Simulation summary

1. isolated neutral Mn–Ag atom pair, lowest electronic state found: scalar-relativistic r²SCAN HOMO eigenvalue at an interatomic distance of 0.25 Å -1.52 eV, HOMO eigenvalue at an interatomic distance of 0.3 Å -4.60 eV, HOMO eigenvalue at an interatomic distance of 0.35 Å -4.36 eV, HOMO eigenvalue at an interatomic distance of 0.4 Å -4.89 eV, HOMO eigenvalue at an interatomic distance of 0.45 Å -4.76 eV, HOMO eigenvalue at an interatomic distance of 0.5 Å -4.32 eV
2. wurtzite AlN (P6_3mc), O(N) defect, charge 0, spin 1/2, about Cs symmetry, nucleus: O with 4 Al at 1.85 to 2.03 Å, part of the defect, 2.03 Å from the atom with the most spin: DFT-HSE06 (remark: this charge is never the stable one) Fermi contact hyperfine coupling a_iso of ¹⁷O -254 MHz, A_dip(¹⁷O) (A∥ = A_iso + 2A_dip) -9.48 MHz, electric quadrupole interaction constant eQV_zz/h of O-17 -0.87 MHz, EFG asymmetry (V_xx − V_yy)/V_zz 0.35, Voronoi atomic spin population ρ 0.108 electrons, local s-channel spin population (PAW-sphere projection) 0.026 electrons
3. m-phase ZrO2 (P21/c), Si dopant at 3.12% of cation sites, non-charge-compensated O vacancies at 1.56% of O sites, stress-free, one quasi-random Zr31SiO63 cell: r²SCAN+rVV10 mass density ρ 5.738 g/cm³, effective polar optical phonon frequency 357 cm^-1
4. clean (110) facet of W, inhibitor layer of trichloro(propyl)silane (bound by Si(nPr)Cl3 → SiC3H7* + 3 Cl*), 1.48 nm² cell: RPBE//r²SCAN+rVV10 (remark: r2SCAN+rVV10 missed its lab check on layers' densities and losses) θ_sat, until sites run out or further molecules gain over 0.9 eV less than the first 1.3 molecules per nm²
5. monoclinic HfO2 (P21/c), interstitial H next to interstitial N, charge 0, atom: N with 1 H at 1.02 Å, 1 O at 1.49 Å and 4 Hf at 2.20 to 2.94 Å, part of the defect: PBEsol ΔSCF on r²SCAN geometries (remark: such values missed their lab check) N 1s core-level shift with respect to N_O in the -1 charge state 3.43 eV
6. beta-Ga2O3 (C2/m), interstitial Cu, in the lowest form on its migration path: DFT-PBEsol (remark: a rival form or path lies close; the supercell may bias an open shell's anisotropy; not checked against measurements) lowest principal value of the defect elastic dipole, q = +2, Fermi energy at the valence-band maximum (expansion positive) 6.2 eV, middle principal elastic dipole moment at charge +2, Fermi level at VBM (sign convention: positive expands the crystal) 13.0 eV, maximum eigenvalue of the elastic dipole tensor P_ij for q = +2 and E_F = E_VBM (positive = expansive) 20.6 eV
7. diffusion of the Al self-interstitial along the Σ5 (310)[001] symmetric tilt grain boundary in θ-CuAl2: DFT-PBEsol (remark: not checked against measurements; may depend on the cell's width) activation energy for migration along [001] 1.04 eV, activation energy for migration along [1-30] 1.39 eV
8. AlCl3 on the clean rutile TiO2(110) surface, coverage 0.87 per nm², intact: r²SCAN+rVV10 (remark: not checked against measurements; depends on the slab's thickness; counts from the monomer, though the vapour can be largely dimers) ΔE_ads (negative means binding) -2.61 eV